Computed values

## titanium mononitride (Fm-3m), Nb solute, chemical potentials bounded by the elemental phases or spontaneous vacancy formation, competing compounds not considered
r²SCAN results
remark: not checked against measurements; this route is in doubt
equilibrium activation energy of diffusion as an interstitial, from its most stable site (Ti-rich): 11.56 eV
equilibrium activation energy of diffusion as an interstitial, from its most stable site (N-rich): 13.78 eV

## vanadium aluminum carbide (P6_3/mmc), chlorine trapped by the vanadium vacancy, 3-fold V-coordinated Cl, one Al transferred from the Al to the V sublattice, relative to the defect-free host, Cl supplied by HCl with H2 as by-product, V at its elemental chemical potential
r²SCAN results
remark: not checked against measurements
solution energy (without zero-point energy): 4.43 eV
solution energy (with zero-point energy): 4.44 eV

## wurtzite AlN (P63mc), Ga on Al's site next to a vacancy of N, net spin 1 μB at charge +2 and 0 μB at charge +1
DD-r2SCAN + one-dimensional multiphonon theory with HSE06 coupling results
remark: other routes probably dominate; such values missed their lab check badly, and real capture can be far faster
direct multiphonon capture cross-section at 300 K (hole capture at charge +1): 2.3e-20 cm²

## added strontium atom in sp²-hybridized amorphous BN, charge: +2, configurational average over supercells
r2SCAN+rVV10 on r2SCAN geometries results
remark: not checked against measurements; the glass is a bond-switching model; the glass settles at the lowest site, which raises the barrier
barrier to migrate 10 Å from its lowest site: 3.00 eV

## amorphous Ga-Zn oxide (Ga:Zn = 1:2), O atom (bonded to 1 Ga and 3 Zn; 2.77 Å from the defect) at an O vacancy holding two H (charge 0; as two H on metals; the missing O was bonded to 2 Ga and 1 Zn; nearest metals Zn at 1.7 Å, Ga at 2.3 Å, Ga at 2.3 Å, Zn at 3.4 Å and Ga at 3.4 Å)
LAK on r2SCAN geometries results
remark: such values missed their lab check; a learned potential made the glass
quadrupole coupling C_Q of ¹⁷O: -2.35 MHz

## OH-terminated α-cristobalite SiO2(101) with 4.9 single Si-OH groups per nm², band of the antisymmetric Si-O stretch of O bonded to Mg and two Si (mixed with the bend of OH bonded to Si; 2 modes per cell) at the reacting site before the step Mg-O-H* + HfCl4 → Mg-O-HfCl3* + HCl (earlier: MgCp2 binds at O-H and loses Cp as CpH, then H2O replaces the grafted group's Cp with OH, releasing CpH), 1.6 nm² surface cell
rev-vdW-DF2 results
remark: not checked against measurements; other bonds also changed, which the equation doesn't show
infrared intensity (per cell, field normal to the surface): 45 km/mol

## clean Cu(111), C atom (bonded to H and 2 C; one of 2 alike) of intact adsorbed ScCp3, surface coverage 1.14 nm⁻²
r2SCAN on r2SCAN+rVV10 geometries results
remark: partly dissociated, with a bond stretched by over 18%
Bader charge of C (ground state): -0.14 e
Bader charge of C (with the core hole, counting its charge): -1.24 e
adsorbate's gain of Bader electrons with the core hole (which overstates the charge transfer): 0.69
range of the initial-state C 1s shifts over the like atoms (highest less lowest): 0.18 eV

## homogeneous gas-phase protolytic reaction between Si(OCH3)4 and HBr producing SiBr(OCH3)3 and CH3OH
ωB97M-V//ωB97X-D3(BJ) results
reaction enthalpy at 298 K: 17.4 kJ/mol
Gibbs energy of reaction at 100 °C and 1 bar: 10.2 kJ/mol
Gibbs energy of reaction at 200 °C and 1 bar: 7.7 kJ/mol
Gibbs energy of reaction at 300 °C and 1 bar: 5.1 kJ/mol
Gibbs energy of reaction at 400 °C and 1 bar: 2.5 kJ/mol